Calculated properties

Within r2SCAN+rVV10, SrCeCuSe₂S (space group Cmcm) is found to have a mean Sr Bader volume of 19.3 Å^3, a mean Ce Bader volume of 19.9 Å^3, a mean Cu Bader volume of 14.5 Å^3, a mean Se Bader volume of 32.7 Å^3 and a mean S Bader volume of 27.0 Å^3. Y₆S₅ (yttrium sulfide) (space group C2/m) was studied in r2SCAN meta-GGA, where its mean Y Bader volume equals 18.8 Å^3 and its mean S Bader volume equals 27.1 Å^3.